Simulation summary

Compound, Symmetry, Case, Functional, Remark, Result
TiZrW₂N₄, Amm2, using the TiNbW₂N₄ cell parameters, AM05, -, density of states within about 0.2 eV of the Fermi level 0.186 states/eV per atom
Ca3Ag, P-6m2, -, r2SCAN, -, "resistivity times mean free path, ρλ (along c) 15.96 10⁻¹⁶ Ω m²"
Sc2InGaN4, Cmmm, -, WC, doubtful: it includes the strain energy of another functional's geometry, formation energy -1.2 eV/atom
MgHg₂ZnSe₄, P4̄2m, -, r2SCAN, -, volume 27 Å³/atom
Ir3Li, P4/mmm, on the lattice of Ir3Zn, r2SCAN, -, resistivity from phonons at 300 K (in the basal plane) 10.60 μΩ cm; resistivity from phonons at 300 K (along c) 15.58 μΩ cm; electron-phonon coupling constant λ 0.388; electrons' mean free path at 300 K 6.695 nm
Y3ZrO, Pm-3m, -, PBEsol, -, Poisson's ratio (Hill average) 0.294
MgMn5SSe5, Cm, -, PBEsol+SOC, not the ground state, "density of states within about 0.4 eV of the Fermi level 0.369 states/eV per atom; largest spin moment on one atom 4.293 μB; largest orbital moment on one atom, in size 0.014 μB"
BiSb₃, R3̄m, -, HISS, -, lowest optical phonon at the zone centre (negative if imaginary) 41.53 cm⁻¹
Ge₁₃C, I4̄m2, -, HSE06, -, volume 21 Å³/atom
H₄SnNCl₃, R3, pressure: 4.5 GPa, LDA, -, volume 16 Å³/atom
full-Heusler CrCo₂Al, -, (001) in-plane biaxial strain of +2%, PBEsol, -, "density of states within about 0.2 eV of the Fermi level 1.001 states/eV per atom; mean Fermi velocity 1.252 10⁵ m/s; spin polarisation near the Fermi level 99.18 %; largest spin moment on one atom 1.504 μB; energy relative to the unstrained cell 6.456 meV/atom; mean in-plane stress, positive in tension 4.453 GPa"
LiSrCuCl₅F, P1, -, HISS, -, volume 21 Å³/atom